Task: estimate the r²SCAN+rVV10 result for La7RhCl12 [R-3].
Answer: E_f -2.32 eV/atom

Q: What does DFT (r2SCAN) give for Li3TlMg4F12 [Im-3]?
A: The E_f is -3.39 eV/atom.

Q: What does r²SCAN+rVV10 give for HAsTeO5 [P21/c]?
A: The E_f is -1.19 eV/atom.

Q: What does DFT (r2SCAN) give for BiAuOTe [P4/nmm]?
A: The E_f is -0.52 eV/atom.

Q: What does r²SCAN+rVV10 give for NaLiGe2Cl6 [R3]?
A: The E_f is -1.40 eV/atom.

Task: estimate the r²SCAN+rVV10 result for Na6SnI8 [Fm-3m].
Answer: E_f -1.28 eV/atom

Task: estimate the DFT (r2SCAN) result for CsGd(CO3)2 [P-1].
Answer: E_f -2.29 eV/atom

Task: estimate the r²SCAN+U result for Tutton's salt Cs2Mn(SO4)2·6H2O.
Answer: E_f -1.49 eV/atom

Q: What does r²SCAN+rVV10 give for Pr7C3I10 [P-1]?
A: The E_f is -1.38 eV/atom.

Q: What does DFT (r2SCAN) give for HfNi11P [C2/m]?
A: The E_f is -0.23 eV/atom.

Task: estimate the r²SCAN+rVV10 result for Cs2Br3Cl6 [C2/c].
Answer: E_f -0.94 eV/atom

Q: What does DFT (r2SCAN) give for Pd2AgAl8 [C2/m]?
A: The E_f is -0.32 eV/atom.

Task: estimate the DFT (r2SCAN) result for CsCaYF6 [Imma].
Answer: E_f -3.99 eV/atom

Q: What does DFT (r2SCAN) give for Ta14NbRh [Cmmm]?
A: The E_f is -0.09 eV/atom.

Task: estimate the DFT (r2SCAN) result for Zr2TiRh2In3 [Amm2].
Answer: E_f -0.63 eV/atom

Task: estimate the r²SCAN+rVV10 result for MgTi3Se6 [P21/m].
Answer: E_f -1.30 eV/atom

Task: estimate the DFT (r2SCAN) result for V2SnC [R-3m].
Answer: E_f -0.37 eV/atom

Q: What does r²SCAN+rVV10 give for Ta3TeI4Cl3 [P3m1]?
A: The E_f is -0.93 eV/atom.

Q: What does DFT (r2SCAN) give for V2Ni5Pt2 [P-1]?
A: The E_f is -0.24 eV/atom.

Q: What does DFT (r2SCAN) give for Y2Sc3Ni2 [C2/m]?
A: The E_f is -0.24 eV/atom.

Task: estimate the DFT (r2SCAN) result for YV6Sn2Ge4 [P6/mmm].
Answer: E_f -0.39 eV/atom

Q: What does r²SCAN+rVV10 give for NaLiGaI3 [P21/m]?
A: The E_f is -0.98 eV/atom.

Q: What does r²SCAN+rVV10 give for BaThAs2 [R-3m]?
A: The E_f is -1.59 eV/atom.

Task: estimate the r²SCAN+rVV10 result for Cs2Rb3SrBr6 [C2/m].
Answer: E_f -1.91 eV/atom